a shorted capacitor of polar (Pca21) HfO2 (001) between W(110) electrodes (8 cation planes thick, bcc W strained to fit the film, abrupt single-domain model, polarization counted from cubic fluorite, with 1/2 O removed and 1/2 N added for each outermost cation at its top interface, polarized away from the top interface, at the interface that the polarization points away from) was studied in r2SCAN+rVV10 (remark: not checked against measurements), where its interfacial Hf–W contact density (Hf in the film, W in the electrode) equals 29.3 per nm², its smallest interatomic separation between film-side Hf and electrode-side W equals 2.86 Å and its mean contact distance between the film's hafnium and the electrode's tungsten atoms equals 3.50 Å.